First-principles data

formula & space group & method & result \\
\hline
ScIn$_{3}$S$_{6}$ (scandium indium sulfide) & R3 & r2SCAN meta-GGA & lattice contribution to the thermal conductivity along a at room temperature (Boltzmann transport, r2SCAN functional) 2.60 W/m·K; lattice thermal cond. κ$_{latt}$ ∥ b (T = 300 K, r2SCAN, Boltzmann eq.) 2.60 W/m·K; c-axis phonon thermal conductivity κ$_{ph}$ at room temperature (Boltzmann transport equation, r²SCAN meta-GGA) 3.10 W/m·K; MFP below which phonons contribute 50% of κ$_{lat}$ at room temperature (r²SCAN, BTE) 55.6 nm; isotropic average of the lattice thermal conductivity tensor at room temperature without isotopic disorder (phonon Boltzmann equation, r2SCAN meta-GGA) 2.77 W/m·K; 4-phonon to total scattering rate ratio τ$_{4ph}$⁻¹/τ$_{tot}$⁻¹ for heat-carrying modes at room temperature (r2SCAN) 6.94 % \\
K$_{2}$AsS$_{3}$ & C2/m & r2SCAN meta-GGA & lattice contribution to the thermal conductivity along a at room temperature (Boltzmann transport, r2SCAN functional) 0.80 W/m·K; lattice thermal cond. κ$_{latt}$ ∥ b (T = 300 K, r2SCAN, Boltzmann eq.) 1.04 W/m·K; c-axis phonon thermal conductivity κ$_{ph}$ at room temperature (Boltzmann transport equation, r²SCAN meta-GGA) 1.01 W/m·K; MFP below which phonons contribute 50% of κ$_{lat}$ at room temperature (r²SCAN, BTE) 11.3 nm; isotropic average of the lattice thermal conductivity tensor at room temperature without isotopic disorder (phonon Boltzmann equation, r2SCAN meta-GGA) 0.95 W/m·K; four-phonon scattering rate of heat-carrying phonons normalized to their total rate at room temperature (Boltzmann equation, r2SCAN functional) 11.4 % \\